BaMgBe4 (P6/mmm)
functional: DFT-PBEsol
modulus of elasticity in shear: 33 GPa
E: 81 GPa

TlIn3S3 (Pnnm), temperature: 600, bands: hse06, carriers: electrons, doping: 19
functional: perturbation theory (r2SCAN)
optical dielectric constant (AMSET input): 8.8